r2SCAN gives Zr$_{4}$AuC$_{2}$P (P$\bar{6}$m2, hexagonal) a zirconium 4d density of states at the Fermi energy per eV per zirconium atom of 0.52, a gold 5d density of states at the Fermi energy per eV per gold atom of 0.084, a carbon 2p density of states at the Fermi energy per eV per carbon atom of 0.093 and a phosphorus 3p density of states at the Fermi energy per eV per phosphorus atom of 0.082. r2SCAN gives NiPt$_{8}$Cu$_{2}$ (C2/m, monoclinic) a nickel 3d density of states at the Fermi energy per eV per nickel atom of 1.07, a platinum 5d density of states at the Fermi energy per eV per platinum atom of 1.02 and a copper 3d density of states at the Fermi energy per eV per copper atom of 0.36. r2SCAN predicts that ScAuGa$_{5}$ (P4/mmm, tetragonal) has a scandium 3d density of states at the Fermi energy per eV per scandium atom of 0.55, a gold 5d density of states at the Fermi energy per eV per gold atom of 0.086, a gallium 4s density of states at the Fermi energy per eV per gallium atom of 0.099 and a gallium 4p density of states at the Fermi energy per eV per gallium atom of 0.22. r2SCAN+rVV10 gives TiNb$_{2}$Se$_{6}$ (C2/m, monoclinic) a titanium 3d density of states at the Fermi energy per eV per titanium atom of 0.68, a niobium 4d density of states at the Fermi energy per eV per niobium atom of 1.41 and a selenium 4p density of states at the Fermi energy per eV per selenium atom of 0.23. r2SCAN gives SrCaAgAu (Amm2, orthorhombic) a strontium 4d density of states at the Fermi energy per eV per strontium atom of 0.78, a calcium 3d density of states at the Fermi energy per eV per calcium atom of 0.53, a silver 4d density of states at the Fermi energy per eV per silver atom of 0.031 and a gold 5d density of states at the Fermi energy per eV per gold atom of 0.044. r2SCAN predicts that Ti$_{8}$C$_{2}$N (C2/m, monoclinic) has a titanium 3d density of states at the Fermi energy per eV per titanium atom of 0.78, a carbon 2p density of states at the Fermi energy per eV per carbon atom of 0.094 and a nitrogen 2p density of states at the Fermi energy per eV per nitrogen atom of 0.044. r2SCAN gives Ta$_{2}$NbIr (Fm$\bar{3}$m, cubic) a tantalum 5d density of states at the Fermi energy per eV per tantalum atom of 0.20, a niobium 4d density of states at the Fermi energy per eV per niobium atom of 0.27 and an iridium 5d density of states at the Fermi energy per eV per iridium atom of 0.16. r2SCAN predicts that Ca4In3Ge4 (C2/m) has a calcium 3d density of states at the Fermi energy per eV per calcium atom of 0.21, an indium 5s density of states at the Fermi energy per eV per indium atom of 0.15, an indium 5p density of states at the Fermi energy per eV per indium atom of 0.19, a germanium 4s density of states at the Fermi energy per eV per germanium atom of 0.045 and a germanium 4p density of states at the Fermi energy per eV per germanium atom of 0.16. r2SCAN gives V$_{8}$Ga$_{3}$ (C2/m, monoclinic) a vanadium 3d density of states at the Fermi energy per eV per vanadium atom of 0.83, a gallium 4s density of states at the Fermi energy per eV per gallium atom of 0.019 and a gallium 4p density of states at the Fermi energy per eV per gallium atom of 0.18. r2SCAN predicts that Sc$_{3}$RhO (Cmcm, orthorhombic) has a scandium 3d density of states at the Fermi energy per eV per scandium atom of 0.94, a rhodium 4d density of states at the Fermi energy per eV per rhodium atom of 0.48 and an oxygen 2p density of states at the Fermi energy per eV per oxygen atom of 0.038. r2SCAN predicts that SrY$_{4}$Al$_{5}$ (P4/mmm, tetragonal) has a strontium 4d density of states at the Fermi energy per eV per strontium atom of 0.46, an yttrium 4d density of states at the Fermi energy per eV per yttrium atom of 0.52 and an aluminum 3p density of states at the Fermi energy per eV per aluminum atom of 0.21. r2SCAN predicts that Nb$_{12}$InSn$_{3}$ (Pmmm, orthorhombic) has a niobium 4d density of states at the Fermi energy per eV per niobium atom of 1.60, an indium 5s density of states at the Fermi energy per eV per indium atom of 0.037, an indium 5p density of states at the Fermi energy per eV per indium atom of 0.54, a tin 5s density of states at the Fermi energy per eV per tin atom of 0.036 and a tin 5p density of states at the Fermi energy per eV per tin atom of 0.37.